Computed values

At the rev-vdW-DF2 level, Hhfac adsorbed on Al-terminated θ-CuAl2(001) (Hhfac: hexafluoroacetylacetone (enol)) shows a change in zero-point energy upon adsorption of -0.06 eV, a q<sub>Bader</sub>(ads) of -3.23 e, a ΔΦ upon adsorption (1 adsorbate per 1.83 nm²) of 0.45 eV and a highest harmonic wavenumber of the adsorbate of 3447 1/cm.
According to rev-vdW-DF2, CH<sub>3</sub>CH<sub>2</sub>CH<sub>2</sub>CH<sub>3</sub>* on γ-TiAl(110) with Al termination has a change in zero-point energy upon adsorption of 0 eV, a q<sub>Bader</sub>(ads) of -0.08 e, a ΔΦ upon adsorption (1 adsorbate per 1.37 nm²) of -0.12 eV and a highest harmonic wavenumber of the adsorbate of 2995 1/cm.
At the rev-vdW-DF2 level, SiI3N(CH3)2 adsorbed on Si-terminated C54-TiSi2(111) shows a change in zero-point energy upon adsorption of 0.01 eV, a q<sub>Bader</sub>(ads) of -0.01 e, a ΔΦ upon adsorption (1 adsorbate per 1.36 nm²) of -0.43 eV and a highest harmonic wavenumber of the adsorbate of 3026 1/cm.
According to rev-vdW-DF2, the CH<sub>3</sub>CH<sub>2</sub>CH<sub>3</sub> adsorbate on the Al/Ir-terminated IrAl(110) facet has a change in zero-point energy upon adsorption of -0.02 eV, a q<sub>Bader</sub>(ads) of 0.00 e, a ΔΦ upon adsorption (1 adsorbate per 1.02 nm²) of -0.38 eV and a highest harmonic wavenumber of the adsorbate of 2994 1/cm.